Ce2O3 in P-3m1 / OFR2 / net magnetic moment 0.40 μB per atom
LiNbO3-type zinc metastannate in R3c, #161 / HSE06 / calculated band gap 3.15 eV [experiment: band gap 3.4 eV]